{"compound": "V4PbC2As", "space_group": "P-6m2, hexagonal", "system": "in the unit cell of V4GaC2As", "method": "PET-OMat-S (machine-learned potential)", "incompressibility [GPa]": 236}
{"compound": "orthorhombic MnAl6", "method": "PBEsol+DMFT", "largest paramagnetic-state d-shell local moment at long times [μ_B]": 0.223, "maximum equal-time d-shell moment [μ_B]": 1.887, "quasi-particle mass in units of the bare band mass": 1.209}